First-principles data

| Crystal | Symmetry | Theory | Remark | Result |
|---|---|---|---|---|
| Pb2Hg2SSe3 | Cm | DFT (r2SCAN) | doubtful: it relaxed to a cell whose proportions differ from the given one's by over 8% | formation energy -0.42 eV per atom |
| ScPS2Se2 | P1 | DFT (PBEsol) | - | bulk modulus 28 GPa |